Computed values

Formula, Space group, Case, Theory, Remark, top zone-centre optical mode [cm^-1]
Ti2CN, P4/mmm, +0.8% uniaxial strain along [100], GGA-PBEsol, without LO-TO splitting, 616